MACE-MPA-0 (machine-learned potential) gives cubic NiRhTi6 (Pm-3, #200) a longitudinal speed of sound in a polycrystal of 5.314 km/s, a transverse speed of sound in a polycrystal of 2.207 km/s and an elastic Debye temperature of 299.8 K.

PBEsol gives orthorhombic Sn4In2Pd5Ni (Immm, #71) a longitudinal speed of sound in a polycrystal of 4.422 km/s, a transverse speed of sound in a polycrystal of 2.198 km/s and an elastic Debye temperature of 272.7 K.

PBEsol predicts that monoclinic Sn2CdBeSb3As (Cm, #8) has a longitudinal speed of sound in a polycrystal of 3.842 km/s, a transverse speed of sound in a polycrystal of 2.103 km/s and an elastic Debye temperature of 227.1 K.

HSE06 gives monoclinic Zn2HgMgTeSe3 (Cm, #8) a longitudinal speed of sound in a polycrystal of 3.773 km/s, a transverse speed of sound in a polycrystal of 1.933 km/s and an elastic Debye temperature of 215.2 K.

HSE06 predicts that orthorhombic Co2TiZrSi2 (Imma, #74) has a longitudinal speed of sound in a polycrystal of 7.175 km/s, a transverse speed of sound in a polycrystal of 4.078 km/s and an elastic Debye temperature of 561.3 K.

MACE-MPA-0 (machine-learned potential) predicts that cubic InZnLaMg (F-43m, #216) has a longitudinal speed of sound in a polycrystal of 3.503 km/s, a transverse speed of sound in a polycrystal of 1.836 km/s and an elastic Debye temperature of 210.9 K.

PBEsol gives monoclinic Al6Pt5Ru (C2/m, #12) (remark: doubtful: it relaxed to a cell whose proportions differ from the given one's by over 8%) a longitudinal speed of sound in a polycrystal of 4.726 km/s, a transverse speed of sound in a polycrystal of 2.182 km/s and an elastic Debye temperature of 302.9 K.

PBEsol predicts that tetragonal CdZnZrY (I4/mmm, #139) has a longitudinal speed of sound in a polycrystal of 4.238 km/s, a transverse speed of sound in a polycrystal of 2.099 km/s and an elastic Debye temperature of 252.8 K.

PBEsol predicts that monoclinic Cd3MgS2TeSe (Cm, #8) has a longitudinal speed of sound in a polycrystal of 3.866 km/s, a transverse speed of sound in a polycrystal of 1.793 km/s and an elastic Debye temperature of 199.9 K.

MACE-MPA-0 (machine-learned potential) gives ScZr3C (Pm-3m) a longitudinal speed of sound in a polycrystal of 5.691 km/s, a transverse speed of sound in a polycrystal of 3.104 km/s and an elastic Debye temperature of 381.5 K.

HSE06 predicts that cubic AlCuZnHf (F-43m, #216) has a longitudinal speed of sound in a polycrystal of 4.450 km/s, a transverse speed of sound in a polycrystal of 2.166 km/s and an elastic Debye temperature of 290.1 K.

PBEsol predicts that monoclinic Zn4AsPN6 (Cm, #8) has a longitudinal speed of sound in a polycrystal of 7.231 km/s, a transverse speed of sound in a polycrystal of 3.990 km/s and an elastic Debye temperature of 597.1 K.

PET-OMAD-S (machine-learned potential) gives L12 Pd3Sn (Pm-3m) a longitudinal speed of sound in a polycrystal of 4.678 km/s, a transverse speed of sound in a polycrystal of 2.340 km/s and an elastic Debye temperature of 312.3 K.

PBEsol predicts that Rb3K3OTe2 (Fmm2) has a longitudinal speed of sound in a polycrystal of 2.714 km/s, a transverse speed of sound in a polycrystal of 1.606 km/s and an elastic Debye temperature of 162.4 K.

SevenNet-l3i5 (machine-learned potential) gives YScZnIn (F-43m) a longitudinal speed of sound in a polycrystal of 3.934 km/s, a transverse speed of sound in a polycrystal of 1.800 km/s and an elastic Debye temperature of 212.1 K.

MACE-MPA-0 (machine-learned potential) gives cubic Fe4MnSc (F-43m, #216) a longitudinal speed of sound in a polycrystal of 5.726 km/s, a transverse speed of sound in a polycrystal of 3.178 km/s and an elastic Debye temperature of 442.6 K.

PBEsol gives cubic SnPb7S8 (Fm-3m, #225) a longitudinal speed of sound in a polycrystal of 3.724 km/s, a transverse speed of sound in a polycrystal of 2.089 km/s and an elastic Debye temperature of 235.3 K.

PBEsol gives tetragonal AgCu3Mg2Ca6 (I4mm, #107) a longitudinal speed of sound in a polycrystal of 4.179 km/s, a transverse speed of sound in a polycrystal of 2.287 km/s and an elastic Debye temperature of 260.6 K.

PET-OMAD-S (machine-learned potential) gives Mg2Sc6N (Fm-3m) a longitudinal speed of sound in a polycrystal of 5.930 km/s, a transverse speed of sound in a polycrystal of 3.361 km/s and an elastic Debye temperature of 406.2 K.

HSE06 gives Hf3Zn (Pm-3m) a longitudinal speed of sound in a polycrystal of 3.694 km/s, a transverse speed of sound in a polycrystal of 2.007 km/s and an elastic Debye temperature of 244.7 K.

PET-OMat-S (machine-learned potential) predicts that cubic PdFe2 (Fd-3m, #227) has a longitudinal speed of sound in a polycrystal of 5.076 km/s, a transverse speed of sound in a polycrystal of 2.753 km/s and an elastic Debye temperature of 389.4 K.

PBEsol gives Na2LiNb3O6 (Cm) a longitudinal speed of sound in a polycrystal of 6.886 km/s, a transverse speed of sound in a polycrystal of 3.995 km/s and an elastic Debye temperature of 602.0 K.

rigid-ion Morse (force field) predicts that cubic Zn4SiGeO8 (F-43m, #216) has a longitudinal speed of sound in a polycrystal of 7.276 km/s, a transverse speed of sound in a polycrystal of 4.007 km/s and an elastic Debye temperature of 622.8 K.

PET-OMAD-S (machine-learned potential) gives CaAl2La (Fm-3m) a longitudinal speed of sound in a polycrystal of 4.630 km/s, a transverse speed of sound in a polycrystal of 2.610 km/s and an elastic Debye temperature of 295.0 K.

PBEsol predicts that monoclinic Ga3AlS2Se4 (Cm, #8) has a longitudinal speed of sound in a polycrystal of 3.356 km/s, a transverse speed of sound in a polycrystal of 1.741 km/s and an elastic Debye temperature of 193.2 K.

PBEsol gives orthorhombic VTi2Si2Ge (Cmmm, #65) a longitudinal speed of sound in a polycrystal of 6.319 km/s, a transverse speed of sound in a polycrystal of 3.080 km/s and an elastic Debye temperature of 426.9 K.

PBEsol gives LaPd4Au (Cmmm) a longitudinal speed of sound in a polycrystal of 4.379 km/s, a transverse speed of sound in a polycrystal of 2.177 km/s and an elastic Debye temperature of 275.5 K.

PET-OMAD-S (machine-learned potential) predicts that monoclinic Ga2AlInAs2Sb2 (Pm, #6) has a longitudinal speed of sound in a polycrystal of 4.159 km/s, a transverse speed of sound in a polycrystal of 2.284 km/s and an elastic Debye temperature of 252.7 K.

MACE-MPA-0 (machine-learned potential) gives cubic SnInY6C2 (Fm-3m, #225) a longitudinal speed of sound in a polycrystal of 5.412 km/s, a transverse speed of sound in a polycrystal of 3.308 km/s and an elastic Debye temperature of 379.9 K.

PBEsol gives tetragonal In2Zn2ScLu3 (I4mm, #107) a longitudinal speed of sound in a polycrystal of 3.714 km/s, a transverse speed of sound in a polycrystal of 2.060 km/s and an elastic Debye temperature of 246.0 K.

PET-OMAD-S (machine-learned potential) predicts that monoclinic Ga3AlInPAs4 (Cm, #8) has a longitudinal speed of sound in a polycrystal of 4.756 km/s, a transverse speed of sound in a polycrystal of 2.655 km/s and an elastic Debye temperature of 308.4 K.

HSE06 predicts that cubic GaWTaTi (F-43m, #216) has a longitudinal speed of sound in a polycrystal of 4.853 km/s, a transverse speed of sound in a polycrystal of 2.396 km/s and an elastic Debye temperature of 316.8 K.